Computed values

compound  space group  functional  remark  bulk modulus B [GPa]
ZrTi4NbN6  No. 156  PET-OMAD-S (machine-learned potential)  -  262
tetragonal germanium phosphide  No. 107  PBEsol  -  89
TlCuAgInCl6  No. 146  PET-OMat-S (machine-learned potential)  -  14
V2CrMoPt8  Fmmm  PBEsol  not the ground state  278
La2Al2S  No. 166  PET-MAD-S 1.6 (machine-learned potential)  -  66
SnSi5  No. 10  GFN1-xTB (tight binding)  -  78
CuPdAs  F-43m  HSE06  -  120
Sn6SiO8  No. 216  LDA  -  50
CsSnTe2S  No. 1  PET-OMat-S (machine-learned potential)  -  10
Na2YBiTe3Se  No. 6  PBEsol  -  32
Au3Ag2In  No. 187  PET-OMAD-S (machine-learned potential)  -  117
Ni4Zn3Al  I4/mmm  SevenNet-l3i5 (machine-learned potential)  -  156
Cr2ZnB  No. 194  HSE06  -  175
Sr2Cu2PAs  No. 187  PET-OMat-S (machine-learned potential)  -  60
YCo4Ga  No. 216  PBEsol  -  149
MgZn3Se3Te  No. 156  PBEsol  -  55
YZrIn  I4mm  MACE-MPA-0 (machine-learned potential)  -  68
Rb2InLuS4  No. 10  PBEsol  -  48
Hf2P2TeSe  No. 44  PET-OMat-S (machine-learned potential)  -  89
Zr4AlB7  No. 187  PET-OMAD-S (machine-learned potential)  -  200
Rb4TlF5  No. 79  PBEsol  -  29
LaZnInGa2  Imm2  PET-OMAD-S (machine-learned potential)  -  65
MoCu2Ag  No. 123  PBEsol  -  177
Ba3SnS4O  No. 160  MACE-MPA-0 (machine-learned potential)  -  41
Ti2Pt  No. 139  HSE06  -  181
Zn2In  No. 63  HSE12  doubtful: the cell is unstable against strain in DFT  59
Ga3AlAs2Sb2  No. 25  PET-OMat-S (machine-learned potential)  -  52
InAlO3  No. 148  PBEsol  -  199
LaFeAl4Ge2  R-3m  PBEsol  -  89
Ti2NbAl5  No. 139  PET-OMAD-S (machine-learned potential)  -  113
CsNaSe  P-6m2  PBEsol  -  18
Sc4AsSbPBi  No. 10  PET-MAD-S 1.6 (machine-learned potential)  -  76